Simulation summary

Q: What does HSE06 hybrid DFT give for a three-coordinated Si dangling-bond site (all three neighbours O) near the interface of SiO2 on a Si(001) substrate, interface model 4 (3.8 Å into the amorphous SiO2 from interface 1, total charge +1, reaction: Si-H + H on an anion → bare Si + H2) (remark: one path at one site in one model; the bonds that change differ from those named; this method missed its lab check)?
A: The transition state (TS) energy with the noninteracting neutral dangling bond, H2 gas molecule and Si valence-band-edge hole as the reference is -0.46 eV and the product-state energy referenced to the neutral dangling bond alone, gaseous H2 and a hole at the valence band edge of Si is -1.27 eV.